Calculated properties

Crystal	Space group	Method	Formation energy [eV/atom]
monoclinic MgIrSn3	C2/m, monoclinic	DFT (r2SCAN)	-0.19
Ru3Rh13	Amm2	DFT (r2SCAN)	0.01
tetragonal Ba2Pd4GaAs3	P-4m2, tetragonal	DFT (r2SCAN)	-0.81
rhombohedral SrEuTe2	R-3m, rhombohedral	r2SCAN+rVV10	-2.00
Cs3AuS2	R-3c	r2SCAN+rVV10	-1.13
monoclinic Cs3Ga2As3	P2_1/m, monoclinic	r2SCAN+rVV10	-0.62
CuMn5Cl12	C2/m	r2SCAN+U+rVV10	-1.47
tetragonal CsAg7S4	P4/n, tetragonal	DFT (r2SCAN)	-0.33